Compound; System; Theory; Remark; Gallium-71 quadrupolar coupling C_Q [MHz]
melt-quenched amorphous InGaZnO4 (quench rate 3 K/ps); "Ga atom (bonded to 4 O; 3.48 Å from the defect) at interstitial H (charge -1; as a hydroxyl; nearest metals Ga at 2.6 Å, Ga at 2.6 Å, Zn at 3.1 Å, Zn at 3.1 Å and Zn at 3.2 Å)"; HSE06 on r2SCAN geometries; "such values missed their lab check; a learned potential made the glass; metals trap two of the electrons, and in HSE06 such forms are almost never as stable as charge +1; includes a lasting rearrangement of the glass"; 18.5